Computed values

monoclinic La2Si2O7 (space group C2/m, no. 12) | GGA-PBEsol | mean electron mass: 0.61 m_e
monoclinic VMo2(0 0 1) slab (space group C2/m, no. 12), thickness t = 8.7 Å | r²SCAN+rVV10 | density of states within about 0.2 eV of the Fermi level: 0.721 states/eV per atom
tetragonal ScHfTaO6 (space group P4_2nm, no. 102), V_Ta^{×}, 36 atoms per supercell | r²SCAN | net spin moment of the cell: 5 μB | largest spin moment on one atom: 1.099 μB
tetragonal Cr3Si4 (space group I4/mmm, no. 139) | r²SCAN | lattice constant a: 3.023 Å | lattice constant c: 17.75 Å | density: 5.493 g/cm³ | mean distance to the nearest neighbour: 2.436 Å | shortest distance between two atoms: 2.426 Å
tetragonal Sc2FeAg(1 1 0) slab (space group P4/mmm, no. 123), thickness t = 4.4 Å | HISS+SOC (remark: doubtful) | work function: 3.04 eV
tetragonal AlGaPAs (space group I-4m2, no. 119) | vdW-DF3-opt2 | computed band gap: 0.00 eV
CoPtCu (space group I4mm), (100) surface, 5.3 Å film | r²SCAN | density of states within about 0.2 eV of the Fermi level: 0.635 states/eV per atom | spin polarisation near the Fermi level: -49.70 % | largest spin moment on one atom: 2.184 μB
γ′-GaSe (space group R-3m, no. 166), atomically thin sheet, 1L | r²SCAN+D3(BJ) | electron affinity: 3.62 eV; vs experiment: GaSe (phase not stated): electron affinity = 3.35 eV
cubic Pd3In(3 1 1) slab (space group Pm-3m, no. 221), thickness t = 4.8 Å | HISS | work function: 4.60 eV
tetragonal RhCo4Al5(1 0 1) slab (space group P4/mmm, no. 123), thickness t = 11.2 Å | r²SCAN | work function: 4.07 eV
tetragonal AcZnAsO(1 0 1) slab (space group P4/nmm, no. 129), thickness t = 7.6 Å | r²SCAN | surface energy: 0.82 J/m2
Y2Ge3 (space group Immm), (001) surface, 12.5 Å film | r²SCAN | surface energy: 1.83 J/m2
chalcopyrite AgInTe2, Sb_In, 1/10 substitution | vdW-DF (remark: doubtful: it includes the strain energy of another functional's geometry) | substitution energy: 1.26 eV
trigonal Hf6NbSn2 (space group P31m, no. 157) | r²SCAN | density of states within about 0.4 eV of the Fermi level: 0.666 states/eV per atom
orthorhombic SrO3 (space group Aea2, no. 41) | r²SCAN | mean electron mass: 1.26 m_e
monoclinic Ca3Sc2HfAs6 (space group C2/m, no. 12) | GGA-PBEsol (remark: without LO-TO splitting) | top optical phonon: 243 cm-1